In2IBr (C2/m, #12); PET-OMAD-S+D3(BJ) (machine-learned potential); Hill-averaged shear modulus G_H 6.94 GPa; isotropic Young's modulus in the Voigt–Reuss–Hill (VRH) scheme 18.98 GPa; ν (Hill average) 0.367
Magnéli phase V8O15, [010] axis strained by +2.25%, remaining dimensions unchanged; r²SCAN+D3(BJ); electronic density of states near the Fermi level (within about 0.4 eV) 0.398 states/eV per atom; DOS spin polarization near E_F 99.85 %; largest on-site spin moment 1.226 Bohr magnetons
InAlSb2 (R3m, #160), +2% (0001) biaxial strain, out-of-plane dimension fixed; GGA-PBEsol; strain energy 8.780 meV atom⁻¹; average in-plane normal stress (+ tensile, − compressive) 2.114 GPa
CuAlTe2 (I-42d), -0.8% uniaxial strain along [100]; GGA-PBEsol; average volume per atom 26.8 A^3/atom
Y2Zn2Cu (C2/m, #12); GGA-PBEsol; average volume per atom 19.9 A^3/atom
rubidium calcium hydride (Pm-3m, #221), under biaxial strain of +2.4% in the (001) plane; AK13 (remark: doubtful); harmonic average of the effective mass of holes over crystal directions 2.535 m₀
SrFe2ZrO6 (P4/mmm, #123); SevenNet-0 (machine-learned potential); average volume per atom 11.6 A^3/atom
PbTe (P63/mmc), started as wurtzite; PBE0; theoretical E_gap 2.19 eV; vs experiment: PbTe (cubic, Fm-3m): band gap = 0.31 eV (298 K)